Q: What does G0W0@ωB97X-D3(BJ)//ωB97X-D3(BJ) give for gaseous RhOBr (name: bromooxorhodium) (remark: not checked against measurements)?
A: The binding energy of occupied level 13 (counted from the highest, with levels of like energy grouped) is 14.0 eV, the binding energy of occupied level 14 (counted from the highest, with levels of like energy grouped) is 14.9 eV, the binding energy of occupied level 15 (counted from the highest, with levels of like energy grouped) is 15.4 eV, the binding energy of occupied level 16 (counted from the highest, with levels of like energy grouped) is 15.8 eV, the binding energy of occupied level 17 (counted from the highest, with levels of like energy grouped) is 23.6 eV and the binding energy of occupied level 18 (counted from the highest, with levels of like energy grouped) is 28.6 eV.